Computed values

tetragonal CuMg2GaS4(211) slab [I-42m, No. 121] by r2SCAN meta-GGA → surface energy γ 0.74 J/m²
monoclinic HfXe15N16H16O48F32 [Cm, No. 8] by HSE06 hybrid DFT → calculated band gap in the presence of spin-orbit coupling 2.77 eV
Rb3Au3I8 [C2/c] by HSE06 hybrid DFT → calculated VBM–CBM gap 1.29 eV
hexagonal YHf3N4 [P6_3/mmc, No. 194], dilute Pd impurity by r2SCAN meta-GGA → Pd solution energy E_sol 1.13 eV, enthalpy of solution of Pd at saturation 1.77 eV, ΔV per Pd atom -0.1 Å^3
orthorhombic Ag2GeSe2S(100) slab [Cmc2_1, No. 36] by r2SCAN meta-GGA → surface energy γ 0.13 J/m²
trigonal Sr3Fe3TaSi2O14 [P321, No. 150] by HSE06 hybrid DFT → calculated VBM–CBM gap 4.17 eV
triclinic AgZn3GaSe5(021) slab [P1, No. 1] by band alignment in G0W0 (on r2SCAN's bands) (remark: a learned potential puts a cut that couldn't be used 0.06 J/m² lower) → ionization energy (G0W0) 6.72 eV, depth of the G0W0 conduction band minimum below the vacuum level at the most stable surface 4.49 eV
Sc6AsS4 [Cmcm] by r2SCAN meta-GGA → γ (most stable face and termination) 0.79 J/m², work function of the most stable termination of the lowest-energy surface 3.00 eV